{"compound": "U3Ni3Sn4", "space_group": "I-43d, cubic", "method": "DFT-r2SCAN", "lightness in the CIE L*a*b* color space": 74, "a* value": 2, "yellowness (b*)": 3, "metric chroma C*ab": 4}
{"compound": "beta-hafnium tetrafluoride", "method": "r2SCAN shifted to the HSE06 gap", "static refractive index n(0)": 1.58, "high-frequency dielectric constant ε∞": 2.49, "refractive index n (λ = 589 nm)": 1.59, "double refraction at long wavelengths": 0.041, "Δn(589 nm)": 0.043, "Abbe no.": 91, "measured": "size of the birefringence = 0.04 (at 589 nm)"}
{"compound": "CeAu2Si2", "space_group": "I4/mmm, tetragonal", "method": "DFT-r2SCAN", "largest sphere-integrated spin magnetic moment [μ_B]": 0.94, "measured": "ordered moment = 1.29 μB (for Ce, neutron diffraction)"}
{"compound": "Ba2Pd6P3", "space_group": "P-62m", "method": "DFT-r2SCAN", "Ba 5p PDOS per atom integrated over occupied states": 6.0, "barycentre of the filled part of the Ba 5p band referenced to the Fermi energy [eV]": -13.10, "Pd 4d PDOS per atom integrated over occupied states": 9.3, "barycentre of the filled part of the Pd 4d band referenced to the Fermi energy [eV]": -3.00, "P 3p PDOS per atom integrated over occupied states": 3.9, "barycentre of the filled part of the P 3p band referenced to the Fermi energy [eV]": -3.64}
{"compound": "CaYbInSe4", "space_group": "Pnma, orthorhombic", "method": "r2SCAN+rVV10", "energy separation to the next valence band of the same spin [eV]": 0.00}
{"compound": "InPS4", "space_group": "P2_1/c, monoclinic", "method": "r2SCAN+rVV10", "density of states effective mass of holes [m_0]": 3.3, "effective DOS Nv (T = 300 K) [per cm³]": 1.5e+20, "energy separation between the two highest valence bands [eV]": 0.08}
{"compound": "MnAlO3", "space_group": "P-1, triclinic", "method": "r2SCAN+U", "me* [m_0]": 7.60}
{"compound": "Mn2CoInC", "space_group": "P4/mmm, tetragonal", "method": "DFT-r2SCAN", "remark": "metallic, and in good metals electrons carry most of the heat", "K/μ": 1.84, "speed of longitudinal sound waves [km s⁻¹]": 5.78, "shear-wave speed cs [km s⁻¹]": 3.24, "Debye-averaged speed of sound [km s⁻¹]": 3.61, "Debye characteristic temperature [K]": 460, "theoretical minimum κL [W/mK]": 1.2}